Calculated properties

Crystal  Case  Functional  Remark  Result
low quartz (silica)  substitutional fluorine on the oxygen site adjacent to substitutional germanium on the silicon site (FO–GeSi), charge 0, spin 1/2, about C1 symmetry, nucleus: F with 1 Si at 1.58 Å, part of the defect, 2.93 Å from the atom with the most spin  r²SCAN on HSE06 geometries  -  net spin on the atom (in its Voronoi cell) 0.001 electrons
tetragonal (P42/nmc) HfO2 with Sn on 37.5% of the cation sites  stress-free, one quasi-random Hf20Sn12O64 cell  r²SCAN+rVV10  the tetragonal cell is distorted, and is tetragonal only on average  density 9.243 g/cm³; effective polar phonon frequency 217 cm-1
surface reaction Al(CH₃CH(CH₃)O)(C₂H₅)(ads) → Al(C₂H₅)(ads) + CH₃CH(CH₃)O(ads) on Al-terminated γ-TiAl(110)  -  optB88-vdW//rev-vdW-DF2  this method puts whole depositions too far uphill  reaction energy (each species adsorbed separately) 0.23 eV
GaN(0001)–Al₂O₃ interface structure  O atom (bonded to 3 Al at 1.77 to 1.91 Å; 2.4 Å from the defect's centre; 2.8 Å into the amorphous Al2O3 from the interface at the Ga face (0001) of GaN) at an O vacancy (charge 0; 0.8 Å into the amorphous Al2O3 from the interface at the Ga face (0001) of GaN) in a stack  HSE06 ΔSCF  atoms' shifts narrowly missed their lab check; one small model of the interface; the glass has partly ordered  core-level O 1s binding-energy shift (relative to the same atom without the defect) 0.11 eV